gaseous Mg(SH)2, name: bis(sulfanyl)magnesium by binary-encounter-Bethe (BEB) theory on Hartree-Fock orbitals with an ωB97M-V threshold (remark: not checked against measurements) → maximum total electron-impact ionization cross section 11.3 Å², electron impact energy at maximum σ_ion 56 eV
TiCl4 adsorbed on Ru(0001), with a quarter layer of O in hcp hollows (2×2), coverage 0.99 per nm², reacted: split into TiCl3 (on O and Ru) and Cl (on Ru), 1 Ti-Cl bond opened by rev-vdW-DF2 (remark: not checked against measurements; other products may be lower) → reactive adsorption energy from the gas (negative if exothermic) -3.04 eV
Pca2₁ Hf0.75Zr0.25O2 with an uncompensated oxygen-vacancy concentration of 1.56% of the O sublattice, stress-free, one quasi-random Hf24Zr8O63 cell, uniform polarization reversal with the polar and spacer layers swapping roles by GGA-PBEsol (remark: not checked against measurements) → energy difference between the reversed and initial states at fixed dopant positions 7.5 meV per formula unit, half the switched polarization along c 54.8 μC cm⁻²
the gas-phase ligand exchange Co(acac)2 + BH3 → CoH(acac) + BH2OC(CH3)(CHC(CH3)(O)), acac: acetylacetonate by PW6B95-D3(BJ)//ωB97X-D3(BJ) (remark: not checked against measurements) → enthalpy change from reactants to products at 298 K 8.4 kJ/mol
HfZrO4 in Pc, C on O's site next to F on O's site, polar orthorhombic phase, Hf and Zr in alternate (001) planes, charge -3, on the O site with 2 Hf at 2.12 to 2.24 Å and 2 Zr at 2.15 to 2.26 Å and the O site with 2 Hf at 2.04 to 2.13 Å and 1 Zr at 2.17 Å by r²SCAN (remark: such values missed their lab check) → O 1s binding energy shift relative to defect-free bulk in the initial-state approximation (single atom 4.0 Å from the defect centre) -0.44 eV, O 1s binding energy shift relative to defect-free bulk in the initial-state approximation (single atom 4.1 Å from the defect centre) -0.57 eV, O 1s binding energy shift relative to defect-free bulk in the initial-state approximation (single atom 4.2 Å from the defect centre) -0.34 eV, O 1s binding energy shift relative to defect-free bulk in the initial-state approximation (single atom 4.3 Å from the defect centre) -0.63 eV
gas-phase dissociation Mg(CF3)2⁺ (rearranged) → Mg(CF3)⁺ + CF3 by ωB97M-V//ωB97X-D3(BJ) (remark: not checked against measurements) → D(0 K) 0.89 eV
baddeleyite-type HfO2, P-for-O substitution, charge 0, spin 1/2, on the O site with 3 Hf at a mean 2.08 Å, about C1 symmetry, nucleus: O with 3 Hf at 2.02 to 2.25 Å, 2.63 Å from the atom with the most spin by r2SCAN on HSE06 geometries (remark: this charge is never the stable one; in a test radical the isotropic part was over 25% off the all-electron value) → ¹⁷O isotropic hyperfine coupling constant -19.5 MHz, axial component of the ¹⁷O hyperfine tensor, (A∥ − A_iso)/2 -10.3 MHz
BaPdSi in P213, cubic, r2SCAN structure by r2SCAN + spin-orbit coupling + Boltzmann transport with a constant mean free path (remark: the same calculation in r2SCAN missed its lab check) → ordinary low-field Hall coefficient R_H at 295 K (negative for electrons) 14.9 ×10⁻¹⁰ m³/C
CH3N(CH)CCH* → CH3NCCH* + CH* on Al/Co-terminated CoAl(110) by optB88-vdW//rev-vdW-DF2 (remark: the same calculation in rev-vdW-DF2 missed its lab check) → activation energy from the adsorbed reactant 0.60 eV
Pca2₁ ZrO2 with 25% Ce on the cation sites, stress-free, one quasi-random Zr24Ce8O64 cell, uniform polarization reversal through the tetragonal structure by HSE06 on r2SCAN+rVV10 geometries (remark: not checked against measurements; the polar phase is strongly distorted; the path passes a structure below both polar states) → energy barrier for polarization reversal 4.0 meV per formula unit
twin boundary on (42-63) in WC-type TaN by r²SCAN (remark: a lower structure may exist) → largest interstitial void radius, measured to the nearest nucleus 2.30 Å
4-cation-layer rutile (P42/mnm) SnO2(110) slab in vacuum, 2×1 cell, with 2 HCl taken up on each face per 43 Å² cell by r2SCAN+rVV10 (remark: not checked against measurements) → mean cation–anion bond length in cation layer 1 (numbered from the surface, average of the two faces) 2.101 Å, mean cation–anion bond length in cation layer 2 (numbered from the surface, average of the two faces) 2.061 Å